Task: estimate the HSE result for a hydrogen–titanium defect pair (H(i)–Ti(Si)) in beta-silicon nitride (charge -2, spin 1/2, about Cs symmetry, nucleus: N with 2 Si at 1.62 to 1.67 Å and 1 Ti at 1.98 Å, 1.98 Å from the atom with the most spin, mean of 2 alike).
Answer: l = 1 component of the spin population in the atom's PAW sphere 0.006 electrons

Q: What does HSE give for a germanium-for-aluminum substitution in corundum (aluminium oxide) (charge -2, spin 1/2, about C3 symmetry, nucleus: O with 3 Al at 1.80 to 1.88 Å and 1 Ge at 2.05 Å, 2.05 Å from the atom with the most spin, mean of 3 alike) (remark: this charge is never the stable one)?
A: The l = 1 component of the spin population in the atom's PAW sphere is 0.007 electrons.

Task: estimate the HSE result for a vacancy–germanium defect pair (V(O)–Ge(Si)) in quartz (silicon dioxide) (#154) (charge -1, spin 1/2, about C1 symmetry, nucleus: O with 1 Si at 1.57 Å and 1 Ge at 1.87 Å, 1.87 Å from the atom with the most spin) (remark: a lower, rearranged state exists).
Answer: l = 1 component of the spin population in the atom's PAW sphere 0.065 electrons

Task: estimate the HSE result for a hydrogen–vacancy defect pair (H(i)–V(O)) in disilicon dinitride oxide (#36) (charge -2, spin 1/2, about C1 symmetry, nucleus: N with 3 Si at 1.68 to 1.89 Å, 1.89 Å from the atom with the most spin).
Answer: l = 1 component of the spin population in the atom's PAW sphere 0.022 electrons